Calculated properties

Formula  Symmetry  System  Theory  Remark  Configuration coordinate displacement ΔQ for the -5/-6 transition [amu^½ Å]  max. atomic displacement, -5/-6 [angstrom]
o-hafnium dioxide  Pca21  W dopant on a Hf site, total magnetic moment 1 μB for q = -5 and 0 μB for q = -6  r2SCAN meta-GGA  one charge is never the lowest (negative U); the same atoms are lower as another defect; an unsure charge correction; one charge would lose its carrier to a band  7.56  0.52